{"compound": "EuHfO2S", "space_group": "P4/mmm", "method": "MACE-MPA-0 (machine-learned potential)", "elastic constant C44 [GPa]": 26.22, "Poisson's ratio (Hill average)": 0.279, "longitudinal speed of sound in a polycrystal [km/s]": 4.722, "transverse speed of sound in a polycrystal [km/s]": 2.615, "elastic Debye temperature [K]": 335.3}
{"compound": "Sn4C3Ge", "space_group": "P-4m2, #115", "method": "PET-OMat-S (machine-learned potential)", "elastic constant C44 [GPa]": 55.56, "Poisson's ratio (Hill average)": 0.284, "Vickers hardness (empirical estimate) [GPa]": 6.450, "longitudinal speed of sound in a polycrystal [km/s]": 4.753, "transverse speed of sound in a polycrystal [km/s]": 2.608, "elastic Debye temperature [K]": 322.8}
{"compound": "In2GaAuSb4", "space_group": "R3m, #160", "method": "PET-OMat-S (machine-learned potential)", "elastic constant C44 [GPa]": 8.96, "Poisson's ratio (Hill average)": 0.372, "longitudinal speed of sound in a polycrystal [km/s]": 3.036, "transverse speed of sound in a polycrystal [km/s]": 1.372, "elastic Debye temperature [K]": 143.4}
{"compound": "Zn5HgTe6", "space_group": "P3m1", "method": "PET-OMat-S (machine-learned potential)", "elastic constant C44 [GPa]": 16.10}
{"compound": "In2PSb", "space_group": "R3m, #160", "method": "MACE-MPA-0 (machine-learned potential)", "elastic constant C44 [GPa]": 15.98}
{"compound": "GeC", "space_group": "Fm-3m", "system": "on the lattice of SiC", "method": "DFT-PBEsol", "elastic constant C44 [GPa]": 258.9}
{"compound": "Hf2VN3", "space_group": "I4/mmm, #139", "method": "MACE-MPA-0 (machine-learned potential)", "elastic constant C44 [GPa]": 94.22, "Poisson's ratio (Hill average)": 0.307, "longitudinal speed of sound in a polycrystal [km/s]": 6.073, "transverse speed of sound in a polycrystal [km/s]": 3.202, "elastic Debye temperature [K]": 479.9}
{"compound": "In3Al3P5As", "space_group": "P3m1, #156", "method": "GFN1-xTB (tight binding)", "elastic constant C44 [GPa]": 20.67}